Calculations on rhombohedral In<sub>3</sub>Te<sub>2</sub> (space group R-3m) with r2SCAN+rVV10 yield a density of 6.58 g/cm³, an energy above competing phases of 41 meV/atom, a cohesive energy of 2.90 eV/atom and a states at Fermi level of 0.36 per eV per atom.
Calculations on orthorhombic Sc<sub>2</sub>Mg<sub>2</sub>O<sub>5</sub> (space group Pbam) with DFT-r2SCAN yield a density of 3.89 g/cm³, an energy above competing phases of 119 meV/atom and a cohesive energy of 6.20 eV/atom.
Calculations on monoclinic Gd<sub>2</sub>O<sub>3</sub> (space group P2<sub>1</sub>/m) with BEEF-vdW yield a density of 8.00 g/cm³ and an energy above competing phases of 97 meV/atom. Experimentally, Gd2O3 (Ia-3) has a density of 7.6 g/cm³ (X-ray density).
Calculations on LiGaGeSe4 (space group I-4) with r2SCAN+rVV10 yield a density of 4.45 g/cm³, an energy above competing phases of 3 meV/atom and a cohesive energy of 3.51 eV/atom.
With r2SCAN+rVV10, we obtain for orthorhombic BiSeO<sub>3</sub>Cl (space group Pnma) a density of 6.05 g/cm³, an energy above competing phases of 16 meV/atom and a cohesive energy of 3.65 eV/atom.
With DFT-r2SCAN, we obtain for monoclinic Co<sub>15</sub>Zn<sub>7</sub>CuCeS<sub>32</sub> (space group Cm) (no spin) a density of 4.75 g/cm³ and a cohesive energy of 3.96 eV/atom.
With DFT-r2SCAN, we obtain for cubic TaIn<sub>3</sub>Te<sub>4</sub> (space group I-43m) a density of 6.01 g/cm³, an energy above competing phases of 201 meV/atom and a cohesive energy of 3.28 eV/atom.
With r2SCAN+rVV10, we obtain for monoclinic GaIn<sub>15</sub>S<sub>16</sub> (space group Pm) a density of 5.08 g/cm³, an energy above competing phases of 8 meV/atom and a cohesive energy of 3.56 eV/atom.
With DFT-r2SCAN, we obtain for cubic HfS (space group Fm-3m) a density of 10.25 g/cm³, an energy above competing phases of 445 meV/atom, a cohesive energy of 5.90 eV/atom and a states at Fermi level of 0.58 per eV per atom.
With DFT-r2SCAN, we obtain for orthorhombic Ga<sub>8</sub>Pd<sub>3</sub>Tb<sub>3</sub> (space group Cmcm) a density of 8.80 g/cm³, an energy above competing phases of 25 meV/atom and a states at Fermi level of 0.27 per eV per atom.
With DFT-r2SCAN, we obtain for hexagonal TaS<sub>2</sub> (space group P6<sub>3</sub>/mmc) a density of 6.61 g/cm³, an energy above competing phases of -20 meV/atom, a cohesive energy of 5.82 eV/atom and a states at Fermi level of 0.55 per eV per atom. As measured, it has a density of 6.86 g/cm³ (hexagonal). As measured, TaS2 (phase not stated) has a cohesive energy of 5.87 eV per atom.
With r2SCAN+rVV10, we obtain for tetragonal BiVZr (space group I4/mmm) (no spin) a density of 9.31 g/cm³, a cohesive energy of 4.68 eV/atom and a states at Fermi level of 0.571 per eV per atom.